Simulation summary

compound; symmetry; functional; computed band gap [eV]
Sr3CoNbO7; Aea2, #41; HSE06 hybrid DFT; 1.87
Zn4GeTe5; P3m1, #156; DD-RSH-CAM with spin-orbit coupling; 1.59